Task: estimate the r2SCAN result for a freestanding nanowire (growth direction [0001], diameter 0.44 nm) of trigonal Pd2Al3 in P-3m1 (5 atoms per unit cell, composition Al3Pd2, T = 300 K, transport along the wire axis) (remark: not checked against measurements; very sensitive to the Fermi level).
Answer: ballistic conductance at -0.2 eV relative to the Fermi level 1.61 G₀, ballistic conductance at -0.1 eV relative to the Fermi level 1.04 G₀, ballistic conductance at +0.1 eV relative to the Fermi level 1.86 G₀ and ballistic conductance at +0.2 eV relative to the Fermi level 1.84 G₀

Q: What does RPBE on rescaled r²SCAN geometries give for a free-standing 0.74 nm diameter [2-1-10] nanowire of Cu2Al3 in P-3m1 (12 atoms per repeat, as Al7Cu5, 300 K, current along the wire) (remark: not checked against measurements; partly reconstructed from the ideal cut)?
A: The ballistic conductance at -0.2 eV relative to the Fermi level is 4.24 G₀, the ballistic conductance at -0.1 eV relative to the Fermi level is 4.06 G₀, the ballistic conductance at +0.1 eV relative to the Fermi level is 5.92 G₀ and the ballistic conductance at +0.2 eV relative to the Fermi level is 5.46 G₀.

Task: estimate the r2SCAN result for a freestanding nanowire (growth direction [2-1-10], diameter 0.85 nm) of hexagonal Al3Ir in P6_3/mmc (16 atoms per unit cell, composition Al12Ir4, T = 300 K, transport along the wire axis) (remark: not checked against measurements; partly reconstructed from the ideal cut).
Answer: ballistic conductance Gb 3.30 G₀, ballistic conductance normalised to cross-sectional area 0.447 ×10¹⁵ S/m², per-area ballistic conductance ratio (G/A)/(G/A)_bulk 1.90 and relative conductivity σ/σ_bulk (constant-τ approximation, same τ for both) 2.21

Task: estimate the PBEsol on rescaled r²SCAN geometries result for a freestanding nanowire (growth direction [001], diameter 1.51 nm) of orthorhombic TiSi2 (titanium disilicide) in Cmcm (45 atoms per unit cell, composition Ti15Si30, T = 300 K, transport along the wire axis) (remark: not checked against measurements).
Answer: ballistic conductance at -0.2 eV relative to the Fermi level 6.63 G₀, ballistic conductance at -0.1 eV relative to the Fermi level 6.75 G₀, ballistic conductance at +0.1 eV relative to the Fermi level 7.25 G₀ and ballistic conductance at +0.2 eV relative to the Fermi level 9.77 G₀

Q: What does r2SCAN give for a free-standing 0.83 nm diameter [2-1-10] nanowire of TaSi2 in P6222 (18 atoms per repeat, as Ta6Si12, 300 K, current along the wire) (remark: not checked against measurements; partly reconstructed from the ideal cut)?
A: The ballistic conductance at -0.2 eV relative to the Fermi level is 3.48 G₀, the ballistic conductance at -0.1 eV relative to the Fermi level is 4.71 G₀, the ballistic conductance at +0.1 eV relative to the Fermi level is 2.23 G₀ and the ballistic conductance at +0.2 eV relative to the Fermi level is 2.80 G₀.

Q: What does PBEsol + non-self-consistent spin-orbit coupling on rescaled r²SCAN geometries give for a freestanding nanowire (growth direction [100], diameter 1.5 nm) of tetragonal Os2Al3 in I4/mmm (40 atoms per unit cell, composition Al24Os16, T = 300 K, transport along the wire axis) (remark: not checked against measurements; functionals differ widely on its moments; its moments gain little, and may vanish with more k-points)?
A: The ballistic conductance Gb is 13.0 G₀, the ballistic conductance normalised to cross-sectional area is 0.573 ×10¹⁵ S/m², the per-area ballistic conductance ratio (G/A)/(G/A)_bulk is 1.01 and the relative conductivity σ/σ_bulk (constant-τ approximation, same τ for both) is 0.874.

Task: estimate the r2SCAN result for a free-standing 0.62 nm diameter [110] nanowire of Al2Sc in Fd-3m (9 atoms per repeat, as Al6Sc3, 300 K, current along the wire) (remark: not checked against measurements; magnetic here, unlike the bulk, perhaps spuriously; functionals differ widely on its moments; gapped, so only thermal carriers conduct and the value is very unsure).
Answer: ballistic conductance Gb 0.212 G₀, ballistic conductance normalised to cross-sectional area 0.0542 ×10¹⁵ S/m², per-area ballistic conductance ratio (G/A)/(G/A)_bulk 0.0997 and relative conductivity σ/σ_bulk (constant-τ approximation, same τ for both) 0.0409

Task: estimate the r2SCAN result for a freestanding nanowire (growth direction [010], diameter 0.47 nm) of orthorhombic PdSi (palladium monosilicide) in Pnma (4 atoms per unit cell, composition Pd2Si2, T = 300 K, transport along the wire axis) (remark: not checked against measurements).
Answer: ballistic conductance at -0.2 eV relative to the Fermi level 1.98 G₀, ballistic conductance at -0.1 eV relative to the Fermi level 1.63 G₀, ballistic conductance at +0.1 eV relative to the Fermi level 1.77 G₀ and ballistic conductance at +0.2 eV relative to the Fermi level 2.95 G₀